First-principles data

At the DFT-r2SCAN level, the bcc Mo(110) / Sc-terminated C15 Al2Sc(111) junction (bottom-to-top order, commensurate at 14:4 surface unit cells, ≤1.9% strain, close-packed directions aligned) (remark: an idealized interface) shows an interlayer spacing (between the lower Mo and the upper Al2Sc) of 2.22 Å, a shortest Mo-Al distance (between the lower Mo and the upper Al2Sc) of 2.61 Å and a shortest Mo-Sc distance (between the lower Mo and the upper Al2Sc) of 2.50 Å.